{"formula": "amorphous Zr42Hf26Si19La13 oxide", "xc": "r2SCAN+rVV10", "remark": "a learned potential made the glass", "density [g/cm³]": 5.957, "Young's modulus [GPa]": 106.021, "mean coordination of the cations": 5.956, "mean bond length [Å]": 2.122, "formation energy [eV/atom]": -3.550}
{"formula": "a-W65Al19Ni16 (at.%)", "xc": "r2SCAN", "remark": "a learned potential made the glass", "density [g/cm³]": 14.771, "mean coordination": 12.55, "mean bond length [Å]": 2.784, "formation energy [eV/atom]": 0.187}
{"formula": "melt-quenched amorphous (SiO2)0.58(Y2O3)0.235(MgO)0.185", "xc": "a learned potential", "density [g/cm³]": 3.640, "number density [atoms/nm³]": 75.553, "mean coordination of the cations": 5.155}
{"formula": "melt-quenched amorphous Si24S76 (at.%)", "xc": "r2SCAN+rVV10", "remark": "a learned potential made the glass", "density [g/cm³]": 1.868, "Young's modulus [GPa]": 10.641, "mean coordination": 2.480, "mean bond length [Å]": 2.120, "formation energy [eV/atom]": -0.447}
{"formula": "amorphous Ga14Ge11S75", "xc": "r2SCAN+rVV10", "remark": "a learned potential made the glass", "density [g/cm³]": 2.67}
{"formula": "melt-quenched amorphous (Ga2O3)0.418(SnO2)0.582", "xc": "r2SCAN+rVV10", "remark": "a learned potential made the glass", "density [g/cm³]": 5.95}
{"formula": "melt-quenched amorphous Ge22Se78 (at.%)", "xc": "a learned potential", "density [g/cm³]": 3.934, "number density [atoms/nm³]": 30.542, "mean coordination": 2.442}
{"formula": "melt-quenched amorphous Ge12Sb51Se37 (at.%)", "xc": "r2SCAN+rVV10", "remark": "a learned potential made the glass", "density [g/cm³]": 5.516, "Young's modulus [GPa]": 27.322, "mean coordination": 2.857, "mean bond length [Å]": 2.702, "formation energy [eV/atom]": -0.049}
{"formula": "melt-quenched amorphous Ge10As5Te85 (at.%)", "xc": "r2SCAN+rVV10", "remark": "a learned potential made the glass", "density [g/cm³]": 5.51}
{"formula": "melt-quenched amorphous (HfO2)0.47(Al2O3)0.205(SiO2)0.325", "xc": "r2SCAN+rVV10", "remark": "a learned potential made the glass", "density [g/cm³]": 5.569, "Young's modulus [GPa]": 125.406, "mean coordination of the cations": 5.127, "mean bond length [Å]": 1.916, "formation energy [eV/atom]": -3.327}
{"formula": "melt-quenched amorphous (Ta2O5)0.84(La2O3)0.16", "xc": "r2SCAN+rVV10", "remark": "a learned potential made the glass", "density [g/cm³]": 7.38}
{"formula": "amorphous Ge45S55", "xc": "r2SCAN+rVV10", "remark": "a learned potential made the glass", "density [g/cm³]": 3.41}
{"formula": "melt-quenched amorphous (GeO2)0.77(SiO2)0.16(Bi2O3)0.07", "xc": "r2SCAN+rVV10", "remark": "a learned potential made the glass; the cells have voids", "density [g/cm³]": 4.04}
{"formula": "melt-quenched amorphous (HfO2)0.907(Lu2O3)0.093", "xc": "r2SCAN+rVV10", "remark": "a learned potential made the glass", "density [g/cm³]": 9.41}
{"formula": "melt-quenched amorphous (In2O3)0.219(ZnO)0.438(Ga2O3)0.203(Al2O3)0.141", "xc": "r2SCAN+rVV10", "remark": "a learned potential made the glass", "density [g/cm³]": 5.471, "Young's modulus [GPa]": 110.831, "mean coordination of the cations": 4.771, "mean bond length [Å]": 1.990, "formation energy [eV/atom]": -2.047}
{"formula": "amorphous Ge39Se53S8", "xc": "r2SCAN+rVV10", "remark": "a learned potential made the glass", "density [g/cm³]": 4.26}